First-principles data

With r2SCAN on HSE06 geometries, we obtain for a Li–Ga defect pair (LiAl–GaAl) in wurtzite aluminum nitride (charge +1, spin 3/2, about Cs symmetry, nucleus: Li with 4 N at 2.01 to 2.10 Å, part of the defect, 2.09 Å from the atom with the most spin) a ⁷Li isotropic hyperfine coupling constant of -8.04 MHz, a lithium-7 axial hyperfine parameter (A∥ − a_iso)/2 of -0.91 MHz, a quadrupole coupling constant χ(⁷Li) of 0.09 MHz and a N↑ − N↓ in the atom's Voronoi cell of 0.115 electrons.

With r2SCAN on HSE06 geometries, we obtain for a Mg–Li defect pair (MgZn–LiZn) in IGZO [P2/m, #10] (Ga and Zn ordered in rows, charge 0, spin 1/2, about C1 symmetry, nucleus: Li with 4 O at 1.94 to 2.03 Å, part of the defect, 2.03 Å from the atom with the most spin) a ⁷Li isotropic hyperfine coupling constant of -2.62 MHz, a lithium-7 axial hyperfine parameter (A∥ − a_iso)/2 of 2.11 MHz, a quadrupole coupling constant χ(⁷Li) of -0.12 MHz and a N↑ − N↓ in the atom's Voronoi cell of -0.005 electrons.

Calculations on Al on Ga's site next to Li on Ga's site in β-Ga2O3 [C2/m] (charge -1, spin 1/2, on the Ga site with 4 O at a mean 1.84 Å and the Ga site with 6 O at a mean 2.00 Å, about C1 symmetry, nucleus: Li with 4 O at 1.83 to 2.05 Å, part of the defect, 2.05 Å from the atom with the most spin) with r2SCAN on HSE06 geometries yield a ⁷Li isotropic hyperfine coupling constant of -3.49 MHz, a lithium-7 axial hyperfine parameter (A∥ − a_iso)/2 of 2.46 MHz, a quadrupole coupling constant χ(⁷Li) of -0.16 MHz and a N↑ − N↓ in the atom's Voronoi cell of -0.004 electrons.

Calculations on a Li–Sn defect pair (Li_{i}–Sn_{Hf}) in monoclinic hafnium dioxide [P21/c, #14] (charge 0, spin 1/2, about C1 symmetry, nucleus: Li with 5 O at 1.84 to 2.22 Å, 1 Sn at 2.40 Å and 2 Hf at 2.66 to 2.82 Å, part of the defect, 2.4 Å from the atom with the most spin) with r2SCAN on HSE06 geometries (remark: this charge is never the stable one) yield a ⁷Li isotropic hyperfine coupling constant of 4.89 MHz, a lithium-7 axial hyperfine parameter (A∥ − a_iso)/2 of 1.84 MHz, a quadrupole coupling constant χ(⁷Li) of 0.18 MHz and a N↑ − N↓ in the atom's Voronoi cell of 0.024 electrons.